First-principles data

Crystal	Space group	Case	Method	Remark	Result	experiment
CdCu2GeSeS3	P1	-	r²SCANh	-	energy of mixing ΔE_mix (reference states: Cu2CdGeSe4 and Cu2CdGeS4, both in space group I-4) 3.772 meV per atom	-
SiO2	P6322	under +2.25% shear between [11-20] and [1-100]	DFT (PBEsol)	-	zero-frequency electronic refractive index (directional average) 1.476	unstrained SiO2 (tridymite): refractive index = 1.47 (average)
GaRh2Hf	I4/mmm	-	DFT (r2SCAN)	-	electronic density of states near the Fermi level (within about 0.2 eV) 0.248 states/eV per atom; average Fermi velocity 7.504 10⁵ m/s; direction-averaged Drude plasma frequency 4.974 eV; intraband plasma frequency ω_p (E ∥ c) 8.157 eV; ρ_0λ averaged over transport directions 15.63 10⁻¹⁶ Ω m²; ρλ figure of merit for basal-plane transport 90.79 10⁻¹⁶ Ω m²	-
AlGa4P3As2	R3m	(10-10) plane strained biaxially by +3%	DFT (r2SCAN)	-	total energy per atom referenced to zero strain 19.96 meV per atom; mean biaxial stress (tension positive) 4.806 GPa	-
LaNaSeS	C2/m	-	DFT (PBEsol)	-	mean electronic dielectric constant ε_∞ 5.750; zero-frequency electronic refractive index (directional average) 2.398	-
Sn2PtS4Se2	C2/m	+0.5% biaxial strain in the (100) plane	evGW@r²SCAN	-	theoretical bandgap energy 1.51 eV	-
Sc2S	P-3m1	-	vdW-DF-cx	-	wavenumber of the lowest-lying optical phonon at the Brillouin zone centre (negative if imaginary) 177.8 cm-1	-
Mo3V2	R-3m	-	MACE-MPA-0 (machine-learned potential)	-	elastic stiffness c44 122.2 GPa; Poisson's ratio from the Hill-averaged bulk and shear moduli 0.349; isotropic aggregate V_P 6.812 km s⁻¹; polycrystalline transverse sound velocity 3.277 km s⁻¹; elastic Debye temperature θ_D 446.4 K	-
Al6Pt4RhIr	I4/mmm	-	hybrid DFT (HSE06)	-	compression modulus 186 GPa	-
Al3Ni4Pt2Ge3	I4/mmm	-	SevenNet-l3i5 (machine-learned potential)	doubtful: it relaxed to a cell whose proportions differ from the given one's by over 8%	formation enthalpy -0.47 eV per atom	-
Au4Te2SeS	Cm	-	HSE03+SOC	doubtful: it relaxed to a cell whose proportions differ from the given one's by over 8%	volume per atom 26.5 Å³/atom	-
In5P2AsBi2	R3m	-	MACE-MPA-0 (machine-learned potential)	-	arithmetic mean of the Voigt and Reuss shear moduli 13.83 GPa; Young's modulus (Voigt–Reuss–Hill average) 37.75 GPa; elastic stiffness c11 64.49 GPa; elastic stiffness c12 34.72 GPa; elastic stiffness c13 35.14 GPa; elastic stiffness c33 81.85 GPa	-
Al2CO	R-3m	-	r²SCAN+rVV10	doubtful: it includes the strain energy of another functional's geometry	formation enthalpy -1.51 eV per atom	-
Al2InAs2Sb	Pm	-	DFT (PBEsol)	without LO-TO splitting	maximum zone-center phonon frequency (no LO-TO splitting) 348 cm-1	-
Zn3V2NbTi6	Cmmm	-	hybrid DFT (HSE06)	-	electronic density of states near the Fermi level (within about 0.4 eV) 0.918 states/eV per atom; largest normal-mode wavenumber at the simulation cell's Brillouin-zone center 287.7 cm-1; energy of mixing ΔE_mix (reference states: Ti2VZn and Ti2NbZn, both in space group P4/mmm) 9.919 meV per atom	-
Zn2Mg2BeTe5	R3m	-	HISS	-	volume per atom 29.1 Å³/atom	-
Ag2ScSr	P4/mmm	-	DFT (PBEsol)	-	average Fermi velocity 3.994 10⁵ m/s; arithmetic mean of the Voigt and Reuss shear moduli 23.97 GPa; Young's modulus (Voigt–Reuss–Hill average) 62.57 GPa; elastic stiffness c11 74.54 GPa; elastic stiffness c12 44.10 GPa; elastic stiffness c13 37.92 GPa	-
rhombohedral double perovskite TaBiBa2O6	-	-	r²SCAN+D3(BJ)-ATM	-	volume per atom 15.7 Å³/atom	-
HfRh2Pd	P4/mmm	-	DFT (PBEsol)	-	wavenumber of the lowest-lying optical phonon at the Brillouin zone centre (negative if imaginary) 132.0 cm-1; e-ph resistivity at 300 K (I ∥ ab) 12.41 μΩ-cm; ρ_ph(300 K) along c 12.73 μΩ-cm; electron-phonon coupling strength λ 0.298; electron mean free path λ (300 K) 7.699 nm	-
Li2LaYSe4	P2/m	-	WC	-	formation enthalpy -1.72 eV per atom	-
PtPdH6	R-3	(10-10) plane strained biaxially by -1.6%	DFT (PBEsol)	-	volume per atom 8.0 Å³/atom	-
Sn2AuInNi2	P-4m2	lattice fixed to that of Cu2InAuSn2	hybrid DFT (HSE06)	without LO-TO splitting	maximum zone-center phonon frequency (no LO-TO splitting) 175 cm-1	-
Ga2CuAgTe2S2	C2	-	WC	doubtful: it includes the strain energy of another functional's geometry	formation enthalpy -0.35 eV per atom	-
Sn5SSe2Te2	R3m	lattice fixed to that of Pb5SSe2Te2	HISS	-	theoretical smallest valence-to-conduction band gap at the same k-point 0.566 eV	-
Cs5CuO2Te	P4/mmm	-	r²SCAN+D3(BJ)-ATM	doubtful	hole effective mass (harmonic mean over directions) 2.414 m0	-
NbHfC	R3m	-	DFT (LDA)	-	volume per atom 14.5 Å³/atom	-
SnGe4Se4Te	R3m	+1.5% biaxial strain in the (0001) plane, other dimensions held	SevenNet-l3i5 (machine-learned potential)	-	total energy per atom referenced to zero strain 3.657 meV per atom; mean biaxial stress (tension positive) 1.474 GPa	-
Ti3La	P-6m2	-	DFT (PBEsol)	-	formation enthalpy 0.23 eV per atom	-
YScCu2Te4	P2/m	-	evGW0@r²SCAN	-	theoretical smallest valence-to-conduction band gap at the same k-point 1.487 eV	-
Nb2IrAl3	P63/mmc	-	DFT (r2SCAN)	-	electronic density of states near the Fermi level (within about 0.4 eV) 0.511 states/eV per atom	-
ZnGeO3	Amm2	+0.8% [010] uniaxial strain	DFT (r2SCAN)	-	wavenumber of the lowest-lying optical phonon at the Brillouin zone centre (negative if imaginary) 62.20 cm-1; mean electronic dielectric constant ε_∞ 3.114; zero-frequency electronic refractive index (directional average) 1.765	-
ZnSiN2	I-42d	+0.5% biaxial strain in the (001) plane	DFT (PBEsol)	-	theoretical bandgap energy 3.21 eV	-